Computed values

The (11-20) surface of CaCu2As2 (P-3m1) (8.0 Å film) was studied in r²SCAN+SOC, where its DOS within ~0.2 eV of EF equals 0.575 states/eV per atom.

Within r²SCAN+SOC, ScPdSi(11-20) (P-6m2) (10.6 Å slab) (remark: doubtful: the cells may differ in a second way, such as a distortion that only some of them made, so their differences needn't come from the stated change) is found to have a DOS within ~0.2 eV of EF of 0.430 states/eV per atom.

Within SG4, ZrNi2Al5(100) (I4/mmm) (10.0 Å slab) is found to have a DOS within ~0.2 eV of EF of 0.444 states/eV per atom.

Within HSE06 hybrid DFT, PdAuSn (I4mm) is found to have a DOS within ~0.2 eV of EF of 0.294 states/eV per atom and an average vF of 10.91 10⁵ m/s.

Within r2SCAN meta-GGA, HfZrC(11-20) (P3m1) (8.2 Å slab) is found to have a DOS within ~0.2 eV of EF of 0.811 states/eV per atom.

Within r2SCAN meta-GGA, CaMnSb2(101) (P4/nmm) (11.9 Å slab) (remark: not the ground state) is found to have a DOS within ~0.2 eV of EF of 0.495 states/eV per atom, a spin polarisation in the vicinity of the Fermi level of 15.26 % and a maximum local spin moment of 3.686 μB.

The (100) surface of BaMg2Si2 (I4/mmm) (9.2 Å film) was studied in MVS, where its DOS within ~0.2 eV of EF equals 0.276 states/eV per atom.

The (110) surface of GdPd2In (Fm-3m) (9.5 Å film) was studied in HSE06 hybrid DFT, where its DOS within ~0.2 eV of EF equals 0.445 states/eV per atom, its spin polarisation in the vicinity of the Fermi level equals -0.45 % and its maximum local spin moment equals 7.105 μB.

Within vdW-DF-C09, BaPtBi3(010) (Pmn2_1) (13.1 Å slab) is found to have a DOS within ~0.2 eV of EF of 0.462 states/eV per atom.

Pt2In3(0001) (P-3m1) (16.6 Å slab) was studied in DFT-LDA, where its DOS within ~0.2 eV of EF equals 0.268 states/eV per atom.

The (110) surface of Mg5Ni (P4/mmm) (6.6 Å film) was studied in GGA-PBEsol (remark: doubtful), where its DOS within ~0.2 eV of EF equals 0.558 states/eV per atom.

MnFe3Co2 (Cmmm) was studied in DFT-LDA, where its DOS within ~0.2 eV of EF equals 0.929 states/eV per atom, its spin polarisation in the vicinity of the Fermi level equals 33.70 % and its maximum local spin moment equals 2.504 μB.